{"compound": "CrCoLa2O6", "space_group": "No. 148", "system": "neutral vacant Cr site, supercell of 40 atoms", "method": "DFT (r2SCAN)", "total spin magnetic moment of the cell [Bohr magnetons]": 6, "highest spin magnetic moment among all atomic sites [Bohr magnetons]": 2.348}
{"compound": "Al6GaP7", "space_group": "No. 146", "system": "Ti atom occupying an Al lattice site (site 2 of 2), on 1 of 12 sublattice sites", "method": "PBEsol+SOC", "total spin magnetic moment of the cell [Bohr magnetons]": 0.998, "highest spin magnetic moment among all atomic sites [Bohr magnetons]": 0.728, "magnitude of the largest atomic orbital magnetic moment [Bohr magnetons]": 0.017}
{"compound": "thortveitite-type Sc2Ge2O7", "system": "Pb atom occupying a Sc lattice site, 25% Pb doping", "method": "DFT-LDA", "remark": "doubtful", "total spin magnetic moment of the cell [Bohr magnetons]": 0.000, "highest spin magnetic moment among all atomic sites [Bohr magnetons]": 0.000}
{"compound": "Li2B2S5", "space_group": "No. 63", "system": "C atom occupying a B lattice site, on 1 of 8 sublattice sites", "method": "DFT (r2SCAN)", "total spin magnetic moment of the cell [Bohr magnetons]": 1, "highest spin magnetic moment among all atomic sites [Bohr magnetons]": 0.394}